DFT results

Crystal  Symmetry  Case  Functional  Remark  Result
InSiSe3  P-31m  interstitial H  r²SCAN+rVV10 with HSE06 band edges  -  transition level above valence band (+1/-1) 1.36 eV; transition level below conduction band (+1/-1) 0.27 eV
CuY3SiS7  P63, No. 173  antisite Si on the Cu sublattice  DFT-HSE06  -  transition level above valence band (+3/+2) 0.87 eV; transition level below conduction band (+3/+2) 1.88 eV; transition level above valence band (+2/+1) 1.53 eV; transition level below conduction band (+2/+1) 1.22 eV; transition level above valence band (+1/-1) 2.57 eV; transition level below conduction band (+1/-1) 0.18 eV
4H-SiC  P63mc, No. 186  Cl–Sc defect pair (Cl_C–Sc_Si)  DFT-HSE06  -  transition level above valence band (-1/-2) 3.04 eV; transition level below conduction band (-1/-2) 0.10 eV
Mg2SiSe4  Pnma  Si on Se's site, site 8d at 0.17 0.52 0.25  DD-RSH-CAM  further charges may be stable  transition level above valence band (+4/+2) 0.49 eV; transition level below conduction band (+4/+2) 3.08 eV; transition level above valence band (+2/+1) 1.55 eV; transition level below conduction band (+2/+1) 2.01 eV; transition level above valence band (+1/0) 1.74 eV; transition level below conduction band (+1/0) 1.83 eV
Zr2WO4(PO4)2  Pbcn  C on O's site, site 8d at 0.07 0.35 0.87  DFT-HSE06  -  transition level above valence band (-1/-2) 3.97 eV; transition level below conduction band (-1/-2) 1.30 eV
MgP2O6  C2/c, No. 15  O vacancy, 8f site at (0.03, 0.38, 0.4)  r²SCAN with HSE06 band edges  further charges may be stable  transition level above valence band (+2/+1) 1.33 eV; transition level below conduction band (+2/+1) 6.41 eV; transition level above valence band (+1/0) 2.03 eV; transition level below conduction band (+1/0) 5.71 eV
ordered ZnTe0.5Se0.5  R3m, No. 160  Te self-interstitial  DFT-HSE06  -  transition level above valence band (+1/0) 0.05 eV; transition level below conduction band (+1/0) 1.50 eV
baghdadite (ZrCa3Si2O9)  -  O vacancy, 4e site (0.34, 0.61, 0.02)  DD-RSH-CAM  -  transition level above valence band (+2/+1) 5.24 eV; transition level below conduction band (+2/+1) 3.11 eV; transition level above valence band (+1/0) 6.03 eV; transition level below conduction band (+1/0) 2.32 eV; transition level above valence band (0/-1) 7.05 eV; transition level below conduction band (0/-1) 1.30 eV
Ca3N2  R-3c  N vacancy  r²SCAN with HSE06 band edges  further charges may be stable  transition level above valence band (+2/+1) 0.95 eV; transition level below conduction band (+2/+1) 0.76 eV; transition level above valence band (+1/0) 1.70 eV; transition level below conduction band (+1/0) 0.02 eV
tetragonal BaTiO3  P4mm  W on Ba's site  DD-RSH-CAM  By its imaginary polar vibration the perfect crystal would distort at 0 K, and these numbers are for the undistorted form  transition level above valence band (+4/+3) 2.35 eV; transition level below conduction band (+4/+3) 1.99 eV; transition level above valence band (+3/+2) 2.79 eV; transition level below conduction band (+3/+2) 1.55 eV
Mg2SiO4  P-3m1, No. 164  Si self-interstitial  DD-RSH-CAM  further charges may be stable  transition level above valence band (+4/+2) 4.80 eV; transition level below conduction band (+4/+2) 4.31 eV; transition level above valence band (+2/0) 6.58 eV; transition level below conduction band (+2/0) 2.53 eV
La2MgZnTe5  Cmc21  Zn vacancy  r²SCAN+rVV10 with HSE06 band edges  further charges may be stable  transition level above valence band (+2/0) 0.04 eV; transition level below conduction band (+2/0) 1.33 eV; transition level above valence band (0/-2) 0.49 eV; transition level below conduction band (0/-2) 0.88 eV
Ti2Pt2SnSi  Pm  Sb on Si's site, site 1b at 0.62 0.5 0.37  r²SCAN with HSE06 band edges  further charges may be stable  transition level above valence band (+1/0) 1.42 eV; transition level below conduction band (+1/0) 0.02 eV
cubic InAs  F-43m, No. 216  Se-on-As substitution  r²SCAN+rVV10 with HSE06 band edges  further charges may be stable  transition level above valence band (+1/0) 0.42 eV; transition level below conduction band (+1/0) 0.00 eV
cubic Y2O3  Ia-3  Al on Y's site next to Ge on Y's site  PBE0  some electrons of Al_Y–Ge_Y(-3) may be the host's own  transition level above valence band (-1/-3) 5.68 eV
PdZnSr2O5  Cmc21, No. 36  antisite Pd on the Zn sublattice  DD-RSH-CAM  further charges may be stable  transition level above valence band (+2/+1) 0.33 eV; transition level below conduction band (+2/+1) 2.61 eV; transition level above valence band (+1/0) 2.45 eV; transition level below conduction band (+1/0) 0.49 eV